Simulation summary

Within HSE06 hybrid DFT, the Ti–Zn complex (TiIn–ZnIn) in cubic In2O3 (charge +1, spin 1/2, on the In site with 6 O at a mean 2.19 Å and the In site with 6 O at a mean 2.19 Å, about C1 symmetry, nucleus: In with 6 O at 2.15 to 2.19 Å, 2.16 Å from the atom with the most spin) (remark: a lower, rearranged state exists; the isotropic part lacks core polarization) is found to have an isotropic ¹¹⁵In hyperfine coupling a of -119 MHz and an axial ¹¹⁵In hyperfine coupling b (A∥ = a + 2b) of -3.29 MHz.
Within HSE06 hybrid DFT, a W substitutional on Ga (WGa) in indium gallium zinc oxide (InGaZnO4) (P2/m, #10) (Ga and Zn ordered in rows, charge +2, spin 1/2, about Cs symmetry, nucleus: In with 6 O at 2.15 to 2.32 Å, 3.73 Å from the atom with the most spin) (remark: sensitive to the k-mesh; the isotropic part lacks core polarization) is found to have an isotropic ¹¹⁵In hyperfine coupling a of 79.2 MHz and an axial ¹¹⁵In hyperfine coupling b (A∥ = a + 2b) of 3.92 MHz.
The In–Zn complex (InGa–ZnGa) in monoclinic Ga2O3 (charge 0, spin 1/2, on the Ga site with 4 O at a mean 1.84 Å and the Ga site with 6 O at a mean 2.00 Å, about Cs symmetry, nucleus: In with 6 O at 2.07 to 2.20 Å, part of the defect, 3.7 Å from the atom with the most spin) was studied in PBEsol on HSE06 geometries (remark: the isotropic part lacks core polarization), where its isotropic ¹¹⁵In hyperfine coupling a equals -15.9 MHz and its axial ¹¹⁵In hyperfine coupling b (A∥ = a + 2b) equals -0.72 MHz.
Within PBEsol on HSE06 geometries, the B–H complex (B_In–H_i) in indium phosphide (InP) (charge 0, spin 1/2, about C3v symmetry, nucleus: In with 4 P at 2.55 to 2.58 Å, 6.67 Å from the atom with the most spin, mean of 3 alike) (remark: this charge is never the stable one; the isotropic part lacks core polarization) is found to have an isotropic ¹¹⁵In hyperfine coupling a of 76.9 MHz and an axial ¹¹⁵In hyperfine coupling b (A∥ = a + 2b) of 4.25 MHz.